Computed values

| formula | symmetry | system | method | bulk modulus [GPa] | expt. |
|---|---|---|---|---|---|
| Ti$_4$CN$_3$ | Pmmm | - | GFN1-xTB (tight binding) | 242 | - |
| zinc-blende SnGe | - | - | SevenNet-l3i5 (machine-learned potential) | 55 | - |
| NaBi$_3$ | Pm$\bar{3}$m | - | PBEsol | 46 | - |
| dhcp Al | - | relaxed from P63/mmc | r2SCAN | 92 | Al (Fm-3m): bulk modulus = 70 GPa (typical value) |
| BaLa2HfO6 | P21/c | - | MACE-MPA-0 (machine-learned potential) | 104 | - |
| MoW$_2$N$_3$ | P$\bar{6}$2c | - | PET-MAD-S 1.6 (machine-learned potential) | 326 | - |
| Pd$_2$AgCu | Fm$\bar{3}$m | - | PET-OMat-S (machine-learned potential) | 132 | - |
| LaZn | Pm$\bar{3}$m | - | PBE | 47 | - |
| Ga$_5$ScN$_6$ | R3 | - | r2SCAN | 184 | - |
| SbIn | Pm$\bar{3}$m | same cell size and shape as RhIn | MACE-MPA-0 (machine-learned potential) | 392 | unstrained SbIn (zincblende, F-43m): bulk modulus = 47 GPa |
| Heusler Co$_2$MnSb | Fm$\bar{3}$m | - | PBEsol | 179 | - |
| LuS | P6$_3$/mmc | - | PET-MAD-S 1.6 (machine-learned potential) | 102 | - |